Computed values

Q: What does HSE06 give for zinc-blende aluminium phosphide(110) (No. 216) (thickness t = 9.7 Å)?
A: The electron affinity is 4.56 eV.

Task: estimate the LDA result for AgLiCl₂(101̄0) (No. 166) (thickness t = 6.4 Å).
Answer: electron affinity 4.96 eV

Task: estimate the revPBE+D3(BJ) result for cubic sodium selenoantimonate(001) (No. 217) (thickness t = 11.1 Å).
Answer: electron affinity 4.54 eV

Q: What does r2SCAN give for a sheet of BiSb₃O₂S₄ (remark: doubtful)?
A: The electron affinity is 3.54 eV.

Task: estimate the r2SCAN result for β-silicon nitride(0001) (thickness t = 5.8 Å).
Answer: electron affinity 3.55 eV
Measurements on Si3N4 (amorphous) find an electron affinity of 2.1 eV.

Q: What does PBE give for In₂GaP₃(100) (No. 119) (thickness t = 6.1 Å)?
A: The electron affinity is 4.64 eV.

Task: estimate the PBE+D3(BJ) result for Cd₂ZnTe₃(100) (No. 119) (thickness t = 6.8 Å).
Answer: electron affinity 3.54 eV

Task: estimate the HSE06+D3(BJ)-ATM result for the (11-20) surface of InGaZnO4 (R3m) (6.7 Å film).
Answer: electron affinity 4.29 eV

Q: What does PBEsol give for silicon(001) (16.3 Å layer with hydrogen surface passivation)?
A: The electron affinity is 4.04 eV.

Q: What does HSEsol give for a sheet of Ge₂SeS?
A: The electron affinity is 3.17 eV.

Task: estimate the HSE06 result for the (0001) surface of hexagonal LaCl3 (P63/m) (8.6 Å film).
Answer: electron affinity 2.03 eV

Q: What does PBEsol give for tetragonal zirconium oxide(100) (thickness t = 9.0 Å)?
A: The electron affinity is 2.11 eV.
Experimentally, ZrO2 (phase not stated) has an electron affinity of 2.07 eV.

Q: What does r2SCANh+D4 give for a sheet of Tl2O?
A: The electron affinity is 3.55 eV.

Task: estimate the HSE06 result for alpha-quartz silicon dioxide(101̄0) (No. 154) (thickness t = 7.1 Å) (remark: doubtful: the cell's symmetry or starting geometry may have kept it from a lower structure).
Answer: electron affinity 4.74 eV
In experiments on SiO2 (phase not stated), the electron affinity is 0.9 eV.

Task: estimate the PBE result for a sheet of HfSSe (No. 156) (1 ML).
Answer: electron affinity 5.00 eV

Task: estimate the PBE result for the (11-20) surface of Sr2PH (P3m1) (6.6 Å film).
Answer: electron affinity 2.11 eV

Q: What does HSE06 give for Ge₃Si(101̄0) (No. 186) (10.3 Å layer with hydrogen surface passivation)?
A: The electron affinity is 3.34 eV.

Q: What does HSE06@PBE give for cadmium telluride(110) (thickness t = 11.5 Å)?
A: The electron affinity is 3.61 eV.
Experimentally, CdTe (cubic, F-43m) has an electron affinity of 4.28 eV.

Q: What does PBEsol give for In₂GaAs₂Sb(112̄0) (No. 156) (thickness t = 8.6 Å)?
A: The electron affinity is 3.99 eV.

Task: estimate the r2SCAN+rVV10 result for SnSiO₄(010) (No. 65) (thickness t = 9.8 Å).
Answer: electron affinity 5.68 eV

Q: What does PBE give for the (100) surface of SiGe (Pnma) (19.6 Å film, hydrogen-capped)?
A: The electron affinity is 3.90 eV.

Q: What does HSE06@PBE give for the (010) surface of HfSiO4 (Cmmm) (13.0 Å film)?
A: The electron affinity is 5.02 eV.

Task: estimate the PBE result for the (0001) surface of InGaO3 (R-3) (19.1 Å film).
Answer: electron affinity 4.58 eV

Q: What does vdW-DF-cx give for CdZnS₂(112̄0) (No. 160) (thickness t = 7.9 Å)?
A: The electron affinity is 4.10 eV.